DFT results

At the HSE06-D3(BJ)//r²SCAN+rVV10 level, the reaction O-H* + Hf(MeCp)2Me2 → O-Hf(MeCp)Me2* + MeCpH (Hf(MeCp)2Me2 = dimethylbis(methylcyclopentadienyl)hafnium) at a full inhibitor layer of bis(dimethylamino)dimethylsilane (bound by SiMe2(NMe2)2 + H* → SiC4H12N* + C2H7N; 1.7 per nm²) on amorphous HfO2 with 6.7 OH/nm² (simulation cell cross-section 1.19 nm²) (remark: not checked against measurements; a higher saddle may lie on the way; a surface atom is drawn up, over an unknown barrier; an unconfirmed saddle; crowded by its periodic images; one patch of a glass that a learned potential made) shows a reaction barrier from the adsorbed state of 3.40 eV.

At the RPBE on r²SCAN geometries level, Pt on Al's site at the antiphase boundary on (112) in NiAl (Pm-3m) (with a shift of 1/2[11-1]) (remark: not checked against measurements; may be too low, as whole planes slid) shows an E_seg at the site nearest the fault plane, negative for binding of -0.704 eV.

According to ωB97M-V//ωB97X-D3(BJ), the gas-phase dissociation AlCl2(OPh)⁻ → AlCl(OPh)⁻ + Cl (remark: not checked against measurements) has an E_diss at 0 K of 3.85 eV.

According to r²SCAN+rVV10, one Zr adatom on free-standing monolayer 1H-MoS2 with three vacant S columns around one ring (transition-state structure for through-plane migration across the sheet) has an absolute out-of-plane displacement from the sheet mid-plane of 0.00 angstrom, a q_Bader(Zr) of 1.17 e, a Hirshfeld spin population of Zr, N↑ − N↓ of 0.17 μB, a total magnetization of 2 μB, a minimum Zr–Mo distance of 2.27 angstrom and a minimum Zr–S distance of 2.75 angstrom.